Simulation summary

Mg2SnGeO6 in R3 was studied in HSE06@PBE, where its calculated electronic band gap equals 5.15 eV.
GeIn2Sb2Te7 in P3m1 (using the GeBi2Sb2Te7 cell parameters) was studied in rVV10 (remark: doubtful: the gap is so narrow that the bands may be crossed or inverted), where its calculated electronic band gap equals 0.06 eV.
zinc-blende ZnS (+2% equibiaxial strain in (001)) was studied in GW (G0W0 from LDA), where its calculated electronic band gap equals 3.21 eV. As measured, unstrained ZnS (sphalerite, F-43m) has a band gap of 3.54 eV (298 K).
InGaO3 in P63/mmc was studied in PBE0, where its calculated electronic band gap equals 3.65 eV. Experiment gives InGaO3 (β-Ga2O3 type, C2/m) a band gap of 3.3 eV (approximate).
Within DFT-r2SCAN, Nb5MoC3N3 in P3m1 is found to have a calculated electronic band gap of 0.00 eV.
Within PBE+D3(BJ), BiSb5Te6 in P3m1 (remark: doubtful: the gap is so narrow that the bands may be crossed or inverted) is found to have a calculated electronic band gap of 0.02 eV.
Ni2V2N in P4/mmm was studied in DFT-PBEsol, where its calculated electronic band gap equals 0.00 eV.
OsSi in P63/mmc (initial structure: NiAs type) was studied in DFT (LDA), where its calculated electronic band gap equals 0.00 eV. In the lab, OsSi (cubic FeSi type, P213) shows a band gap of 0.34 eV (300 K).
Within DFT-PBEsol, willemite-II Si3N4 (-0.5% equibiaxial strain in (001)) is found to have a calculated electronic band gap of 3.95 eV. When unstrained Si3N4 (amorphous) is measured, the band gap is 5.0 eV (approximate value).
Within PBE0@PBE, HfSnSi2O8 in Pmmm is found to have a calculated electronic band gap of 4.70 eV.
Within HSE06@PBE, YGaAlN3 in P21 (+1.6% axial strain in the [010] direction) is found to have a calculated electronic band gap of 3.89 eV.
CsKHCl in P4mm (+2.4% axial strain in the [001] direction) was studied in GW (G0W0 from PBE), where its calculated electronic band gap equals 5.24 eV.
Within DFT-r2SCAN, zinc-blende MgO (using the ZnO cell parameters) is found to have a calculated electronic band gap of 4.33 eV. In experiments on unstrained MgO (phase not stated), the band gap is 7.8 eV (bulk value, approximate).
Within WC, In2AlGaO6 in Cm (+4.5% (100) biaxial strain, out-of-plane dimension fixed) is found to have a calculated electronic band gap of 1.29 eV.
Within DFT-PBE, a two-dimensional crystal of Ge2S3Se (using the Sn2S3Se cell parameters) is found to have a calculated electronic band gap of 0.53 eV.
Within PBE0, LaScAl2O6 in R32 is found to have a calculated electronic band gap of 6.34 eV.